Calculated properties

The (101) facet of ordered Mg0.2Zn0.8Zr (P4/mmm) (13.0-Å-thick slab) was studied in LDA, where its density of electronic states g(E) within roughly 0.2 eV on either side of the Fermi level equals 0.861 states/eV per atom. Within SCAN+rVV10, V3Ni2 (I4/mmm) is found to have a density of electronic states g(E) within roughly 0.2 eV on either side of the Fermi level of 0.874 states/eV per atom. Within HSE06, a film, in (101) orientation, of Mg2HfZn3 (≈12-Å-thick layer, film plane {310} in the underlying cubic frame, outermost Mg exchanged for Li) is found to have a density of electronic states g(E) within roughly 0.2 eV on either side of the Fermi level of 0.411 states/eV per atom. Within r²SCAN+D3(BJ), the (11-20) facet of TiTaW (P3m1) (11.3-Å-thick slab) is found to have a density of electronic states g(E) within roughly 0.2 eV on either side of the Fermi level of 1.081 states/eV per atom.